Computed values

formula	space group	functional	volume [Å³/atom]
BaGeO3	P212121	PBEsol	16.7